Computed values

Q: What does HISS give for TiNb5 in P-6m2?
A: The density of states within about 0.4 eV of the Fermi level is 0.782 states/eV per atom, the shear modulus (Hill average) is 33.47 GPa, the Young's modulus (Hill average) is 94.09 GPa, the highest zone-centre vibration of the computed cell is 310.2 cm⁻¹ and the Poisson's ratio (Hill average) is 0.406.

Task: estimate the HSE06 result for La4ZrPb3O4 in I4mm.
Answer: density of states within about 0.4 eV of the Fermi level 0.216 states/eV per atom